Within r2SCAN+D3(BJ), Cl substituting for S in a sheet of Mg2Ga2S2Se3 (12.5% Cl) (remark: doubtful) is found to have a total spin moment per cell of 0.000 μ_B and a highest spin moment of any atom of 0.000 μ_B.
Within r2SCAN+D3(BJ), a neutral vacant Ba site (10-fold site) in Ba3InS4Cl (I4/mcm, no. 140) (periodic cell with 36 atoms) is found to have a total spin moment per cell of 2 μ_B and a highest spin moment of any atom of 0.126 μ_B.
Within HSE06, a neutral Co vacancy in CoPt2Ni2 (R3m) (35-atom cell) (remark: doubtful: the cells may be in different spin or electronic states, so their differences needn't come from the stated change) is found to have a total spin moment per cell of 31.75 μ_B and a highest spin moment of any atom of 2.351 μ_B.
Within PBEsol, a neutral Si vacancy in Lu2Si2O7 (P21/c) (44-atom cell) is found to have a total spin moment per cell of 4 μ_B and a highest spin moment of any atom of 0.931 μ_B.
Within r2SCAN+D3(BJ)-ATM, a neutral F vacancy (site 3 of 4) in KSb4F13 (I-4) (36-atom cell) is found to have a total spin moment per cell of 1 μ_B and a highest spin moment of any atom of 0.137 μ_B.
A substitutional Fe impurity at the Pd site in Na2PdH4 (I4/mmm, no. 139) (on 1 of 4 sublattice sites) was studied in PBEsol, where its total spin moment per cell equals 2 μ_B and its highest spin moment of any atom equals 1.638 μ_B.
Mn substituting for Bi (site 2 of 2) in rhombohedral BaBiO3 (R-3) (1 in 6) was studied in r2SCAN+rVV10 (remark: doubtful: the moment doesn't fit the electron count, so bands are partly filled on this k-mesh), where its total spin moment per cell equals 3.067 μ_B and its highest spin moment of any atom equals 2.806 μ_B.
Within PBEsol, a substitutional In impurity at the Ti site in pseudobrookite-type magnesium dititanate (on 1 of 12 sublattice sites) is found to have a total spin moment per cell of 0.997 μ_B and a highest spin moment of any atom of 0.311 μ_B.
Within HLE16, the neutral K self-interstitial in KNaTiF6 (P312, no. 149) (periodic cell with 27 atoms) is found to have a total spin moment per cell of 1 μ_B and a highest spin moment of any atom of 0.374 μ_B.
Neutral Zn on the Al site in Zn2InAl3O8 (R-3m, no. 166) (periodic cell with 28 atoms) was studied in MS-B86bl, where its total spin moment per cell equals 0.999 μ_B and its highest spin moment of any atom equals 0.137 μ_B.
Within r²SCAN, a substitutional I impurity at the Se site in a sheet of vanadium diselenide (VSe2) (on 1 of 24 sublattice sites) is found to have a total spin moment per cell of 13 μ_B and a highest spin moment of any atom of 1.359 μ_B.
Within MS0, Ge substituting for P (site 1 of 2) in Ga4P2AsSb (P2221) (1 in 8) (remark: doubtful) is found to have a total spin moment per cell of 0.222 μ_B and a highest spin moment of any atom of 0.052 μ_B.